Simulation summary

Bi2Ir2O7(100)/PtS(101) junction; r²SCAN+rVV10; shortest distance across 2.34 Å; interface dipole -1.07 eV
PtSb(10-10)/Pd2Si(10-10) junction; r²SCAN+rVV10; shortest distance across 2.34 Å; contact potential -0.0513 eV
Fm-3m Pt(111) on R-3m RbYS2(0001), fit 2; r²SCAN+rVV10; shortest distance across 3.40 Å; interface dipole 3.85 eV
Cmcm CaTi2O4(001) on P42/mnm SnO2(100); r²SCAN+rVV10; shortest distance across 1.94 Å; interface dipole -2.92 eV
NbP(101)/ZnIn2Se4(100) junction; r²SCAN+rVV10; shortest distance across 2.55 Å; interface dipole -1.12 eV
Au(111)/B4C(010) junction; r²SCAN+rVV10; shortest distance across 2.08 Å; interface dipole 0.738 eV
Ca(110)/CaNb2O4(100) junction; r²SCAN+rVV10; shortest distance across 2.27 Å; interface dipole -0.380 eV
cubic ZnS(110)/cubic C(110) junction; r²SCAN+rVV10; shortest distance across 1.82 Å